{"formula": "CaBe2Ge2-type ThNi2P2", "case": "(100) facet, film 6.1 angstroms in thickness", "xc": "DFT-r2SCAN", "surface energy σ [J/m²]": 1.29}
{"formula": "orthorhombic Ge1 Ru1 S1", "sg": "No. 31", "case": "substitutional manganese on the ruthenium site, Mn doping level: 12.5%", "xc": "DFT-r2SCAN", "cell length a [Å]": 2.998, "b [Å]": 5.292, "lattice parameter c [Å]": 6.070, "doped-site bond distance d_avg, averaged over the 6 nearest neighbours [Å]": 2.434, "atomic volume change ΔΩ/Ω_0 [%]": 0.698}
{"formula": "monoclinic In8 S1 Se5 Te2", "sg": "No. 6", "xc": "PBE+D3(BJ)", "remark": "doubtful: the gap is so narrow that the bands may be inverted", "electron effective mass m* [m0]": 0.06}
{"formula": "MoAlSi", "sg": "P3212", "case": "In substituting for Al, 1 in 9", "xc": "MS2", "electronic DOS in a window of about ±0.4 eV centered on the Fermi energy [states/eV per atom]": 0.439}
{"formula": "anhydrite (CaSO4)", "sg": "No. 63", "case": "neutral vacant calcium site, 48 atoms per supercell", "xc": "DFT-r2SCAN", "average outward displacement of the defect's nearest neighbors [Å]": 0.083, "largest displacement magnitude among host-lattice atoms [Å]": 0.155}
{"formula": "ZrSi2", "sg": "Cmcm", "case": "(001) surface, 3.7 Å film", "xc": "SevenNet-0 (machine-learned potential)", "surface energy σ [J/m²]": 1.77}
{"formula": "orthorhombic Al3 As5 Ga2", "sg": "No. 44", "xc": "DFT (LDA)", "calculated E_g (direct) [eV]": 0.905}
{"formula": "A15 Nb3Ir", "case": "substitutional palladium on the iridium site, substitution level 1/8", "xc": "DFT-PBEsol", "substitutional energy [eV]": 1.04}
{"formula": "Ba4ZrTiSn2O12", "sg": "I4/mmm", "xc": "DFT-PBE", "electron effective mass m* [m0]": 0.29}
{"formula": "trigonal C2 Ge1 Si2 Sn1", "sg": "No. 156", "case": "neutral vacant germanium site, 24 atoms per supercell", "xc": "DFT-r2SCAN", "average outward displacement of the defect's nearest neighbors [Å]": -0.371, "largest displacement magnitude among host-lattice atoms [Å]": 0.469}
{"formula": "orthorhombic Cu1 I1 In1 P1", "sg": "No. 24", "xc": "DFT-PBE", "calculated widest gap in the density of states around E_F [eV]": 0.279, "calculated ε(lowest unoccupied) − ε(highest occupied) [eV]": 0.279}
{"formula": "monoclinic Al2 In2 N3 P1", "sg": "No. 8", "case": "(010) facet, film 5.3 angstroms in thickness", "xc": "DFT-PBEsol", "mean distance to the closest neighbouring atom [Å]": 1.967, "vertical distance between the film's topmost and bottommost nuclei [Å]": 4.348, "shortest interatomic contact [Å]": 1.796}
{"formula": "SnGe15", "sg": "P3m1", "case": "neutral Ge vacancy (site 3 of 15), 48-atom cell, Sn-rich", "xc": "SevenNet-l3i5 (machine-learned potential)", "energy of formation [eV]": 1.61}
{"formula": "In2AlN3", "sg": "Cmc21", "xc": "SCAN", "calculated bandgap [eV]": 0.79}
{"formula": "AlB2-type LuB2", "sg": "No. 191", "xc": "DFT-r2SCAN", "E_f [eV/atom]": -0.76}
{"formula": "trigonal Al2 Cu1", "sg": "No. 164", "case": "substitutional cobalt on the copper site, substitution level 1/9", "xc": "TPSS", "remark": "doubtful", "electronic DOS in a window of about ±0.4 eV centered on the Fermi energy [states/eV per atom]": 0.308}
{"formula": "monoclinic HfO2", "xc": "SevenNet-l3i5+D3(BJ) (machine-learned potential)", "E_f [eV/atom]": -3.63, "lab value": "formation enthalpy = -3.845 eV/atom (monoclinic, 298 K)"}
{"formula": "FeCoNi", "sg": "P3m1", "case": "(11-20) surface, 6.3 Å film", "xc": "r2SCAN+rVV10", "electronic DOS in a window of about ±0.2 eV centered on the Fermi energy [states/eV per atom]": 0.856, "spin polarization ratio near the Fermi energy [%]": -66.40, "highest spin moment of any atom [μ_B]": 3.180}
{"formula": "orthorhombic Co4 Rh1", "sg": "No. 71", "case": "(010) facet, film 7.0 angstroms in thickness", "xc": "DFT-PBEsol", "surface energy σ [J/m²]": 2.78}
{"formula": "rhombohedral As3 Ga2 In2 P1", "sg": "No. 160", "case": "substitutional mercury on the indium site (next to 3 As and 1 P), substitution level 1/8", "xc": "r2SCAN+D3(BJ)", "remark": "doubtful: the moment doesn't fit the electron count, so bands are partly filled on this k-mesh", "net spin magnetization integrated over the cell [μ_B]": 0.556, "highest spin moment of any atom [μ_B]": 0.067}
{"formula": "reidite (ZrSiO4)", "sg": "I41/a", "case": "(001) surface, 5.3 Å film", "xc": "RPBE", "valence band maximum below the vacuum level [eV]": 7.22}
{"formula": "HfSnO4", "sg": "Cmmm", "case": "Bi substituting for Hf, 1 in 4", "xc": "DFT (LDA)", "calculated widest gap in the density of states around E_F [eV]": 1.054, "calculated ε(lowest unoccupied) − ε(highest occupied) [eV]": 0.000}
{"formula": "hexagonal Cd1 Ni1 Ti1", "sg": "No. 189", "xc": "DFT-r2SCAN", "remark": "doubtful: it relaxed to a cell whose proportions differ from the given one's by over 8%", "mean atomic volume [A^3/atom]": 15.4}
{"formula": "Ti5Ni3Si8", "sg": "Pm", "xc": "MACE-MPA-0 (machine-learned potential)", "E_f [eV/atom]": -0.57}
{"formula": "orthorhombic Ge1 Pb1 S1 Se1", "sg": "No. 31", "case": "(100) facet, film 10.2 angstroms in thickness", "xc": "DFT (LDA)", "EA [eV]": 4.32}
{"formula": "hexagonal Fe2 Ge1 Sn1", "sg": "No. 187", "xc": "vdW-DF-C09", "electronic DOS in a window of about ±0.4 eV centered on the Fermi energy [states/eV per atom]": 0.839, "spin polarization ratio near the Fermi energy [%]": -39.70, "highest spin moment of any atom [μ_B]": 1.561}
{"formula": "Sr2RuHfO6", "sg": "I4/m", "xc": "DFT-PBE", "remark": "doubtful: the average over energy may be far from the value at the Fermi level itself, and can even change the other way", "electronic DOS in a window of about ±0.4 eV centered on the Fermi energy [states/eV per atom]": 0.292, "spin polarization ratio near the Fermi energy [%]": -71.52}
{"formula": "monoclinic Al3 In1 N3 P1", "sg": "No. 8", "case": "neutral indium on the aluminum site (site 1 of 3), 24 atoms per supercell", "xc": "PBE+D3", "electronic DOS in a window of about ±0.4 eV centered on the Fermi energy [states/eV per atom]": 0.121}
{"formula": "hexagonal Cu5 W1", "sg": "No. 182", "xc": "MACE-MPA-0 (machine-learned potential)", "compression modulus [GPa]": 184}
{"formula": "MoPt2-type VPt2", "sg": "Immm", "case": "(001) surface, 4.2 Å film", "xc": "WC", "electronic DOS in a window of about ±0.2 eV centered on the Fermi energy [states/eV per atom]": 1.880}
{"formula": "CdCl2-type CdBr2", "case": "2D sheet, 2 layers thick", "xc": "PBE+D3", "cleavage energy [J/m²]": 0.20}
{"formula": "hexagonal B4 Re1 V1", "sg": "No. 187", "xc": "DFT-PBEsol", "C33 [GPa]": 871.2, "C44 [GPa]": 270.6}